| Compound | Case | Functional | Remark | N-Si bond length (min) [Å] | Longest N–Si bond [Å] | N(surface)-Ta(adsorbate) bond distance [Å] |
|---|---|---|---|---|---|---|
| clean β-Si₃N₄(0001) surface | surface N atom (bonded to 3 Si, and to Ta of the adsorbate; level with the adsorbate-free surface's top heavy atom) beside intact adsorbed Ta(NtBu)(NEt2)3, coverage 0.67 per nm² | r²SCAN+rVV10 | the surface is metastable, as it has a lower form | 1.73 | 1.82 | 2.46 |